trigonal Cs3InV2O8 (P-3m1, trigonal)
functional: r2SCAN
formation energy: -2.4 eV/atom

orthorhombic LaTe3 (Cmcm, orthorhombic)
functional: rev-vdW-DF2
volume: 32 Å³/atom

orthorhombic LuIrIn(210) surface (Pnma, orthorhombic)
functional: r2SCAN
adsorption energy of whole CH4 in r2SCAN: -0.23 eV
energy of CH4's fragments side by side in r2SCAN: 0.03 eV

KI (Fm-3m)
functional: r2SCAN+rVV10
magnetic moment: 0.0 μB/atom

2e15 cm-3 doped 3C-Al3GaN4 of thickness 10 µm
functional: Golden-rule ionisation rates on PBE orbitals with energies corrected to HSE06
holes' ionisation threshold: 5.41 eV

hexagonal Hf5GaGe3 (P63/mcm, hexagonal), compare: mixture
functional: PBEsol against the same mixture
energy in PBEsol above the mixture of its competing phases: 34 meV per atom

Si: silicon with 1 C and 4 O added, structure 916df4
functional: r2SCAN
energy from the start: -0.35 eV

Al2TeS2 (I41md), P on S's site
functional: the study of a defect (r2SCAN+rVV10, against HSE06's band edges)
defect's formation energy in mid-gap, under the growth that favours it: 0.65 eV

MgBeC (P4/nmm)
functional: r2SCAN
energy above competing phases: 185 meV/atom

cubic Rb2TaSbO6 (Fm-3m, cubic)
functional: HSE06
calculated least direct gap: 3.98 eV

Mo3O2S7 (Amm2), (100) surface
functional: r2SCAN+D4
surface energy: 0.1 J/m2

monoclinic LuCCl (C2/m, monoclinic), compare: mixture
functional: PBEsol against the same mixture
energy in PBEsol above the mixture of its competing phases: 97 meV per atom

ScTaN2 (P63/mmc)
functional: r2SCAN
formation energy: -1.9 eV/atom

rhombohedral Rb2ThB6O12 (R-3, rhombohedral)
functional: r2SCAN+rVV10
formation energy: -2.8 eV/atom

monoclinic Y2CuO2I3(001) surface (P21/m, monoclinic)
functional: r2SCAN+rVV10
surface energy: 0.1 J/m2

hexagonal ZrBeSi (P63/mmc, hexagonal)
functional: r2SCAN+rVV10
formation energy: -0.8 eV/atom

tetragonal Nb3B2(100) surface (P4/mbm, tetragonal)
functional: PBE
work function: 3.9 eV
measured: Nb3B2 (P4/mbm): work function = 3.3 eV (thermionic emission)

MoSe2, doped with 10^19.3 cm⁻³ Nb, grown at 800 °C with anion share 0.3
functional: VASP (PBEsol)
remark: in holes, at the solubility limit
log10 of the doping limit per cm³: 20.92

cubic Pa3Sb (Pm-3m, cubic)
functional: PBE
magnetic moment: 0.0 μB/atom

PbHfO4 (Cmmm)
functional: r2SCAN+rVV10
energy above competing phases: 39 meV/atom

orthorhombic Gd2Ru5B4 (Fmmm, orthorhombic)
functional: r2SCAN
magnetic moment: 1.2 μB/atom

hexagonal Nb3Os2CuSn3 (P-62m, hexagonal)
functional: r2SCAN
density: 11.53 g/cm³
energy above competing phases: 161 meV/atom
cohesive energy: 5.48 eV/atom
states at Fermi level: 0.93 per eV per atom

hexagonal TbThAl4 (P6/mmm, hexagonal)
functional: r2SCAN
density: 6.22 g/cm³
energy above competing phases: 26 meV/atom
states at Fermi level: 0.29 per eV per atom

high-k/metal gate stack (TiC, 2.1 nm HfO2, 0.5 nm SiO2 IL) with 2 Al at the cap plane, 3 atom(s) missing from the O plane, 4 missing from the contact plane and 3 N + 1 O present in the second plane
functional: our DFT code (PBE)
threshold voltage: 1.05 V
log10 of the gate leakage: -12.4 A/cm²
channel charge: 1.32e-06 10¹²/cm²
effective work function: 5.25 eV
work of separation: 7.47 J/m²

Sr5Al9 (R-3m), (0001) surface
functional: PBE
surface energy: 0.6 J/m2

KLaZrO4 (P-421m)
functional: r2SCAN
magnetic moment: 0.0 μB/atom

Ti4Sb2H (I4/mmm)
functional: r2SCAN+rVV10
calculated band gap: 0.0 eV

Ga32In4N36:(Ca–S)
functional: VASP (PBE+U)
level above the valence edge: 0.4387 eV
barrier to hole capture: 0.00125 eV
log10 of the hole capture coefficient: -6.85 cm³/s
luminescence energy: 1.95 eV

Ba3(O2)2I2 (C2/c)
functional: HSE06
calculated band gap: 4.7 eV

hexagonal HfPd3 (P63/mmc, hexagonal)
functional: r2SCAN
magnetic moment: 0.0 μB/atom

cubic La3Bi (Pm-3m, cubic)
functional: PBE
energy above competing phases: 45 meV/atom

hexagonal BaAuAs(10-12) surface (P63/mmc, hexagonal)
functional: r2SCAN+rVV10
work function: 3.1 eV